Within PBEsol ΔSCF on HSE06 geometries, a Hf atom (bonded to 6 O at 2.05 to 2.32 Å and 1 Si at 2.82 Å; 1.9 Å from the defect's centre; 1.0 Å into the monoclinic HfO2 from the interface) at an O vacancy (charge 0; 0.6 Å into the amorphous SiO2 from the interface) in a stack of m-HfO2(001)/a-SiO2 heterostructure (remark: atoms' shifts narrowly missed their lab check; one small model of the interface; the frozen core made Hf's shifts 21% too large in test molecules) is found to have a Hf 4f XPS chemical shift from the mean line inside the monoclinic HfO2 layer of the defect-free stack of 0.32 eV, a Hf 4f initial-state BE shift relative to the average for atoms inside pristine monoclinic HfO2 of 0.48 eV and a Hf 4f final-state shift relative to the mean line of the defect-free monoclinic HfO2 interior of -0.16 eV.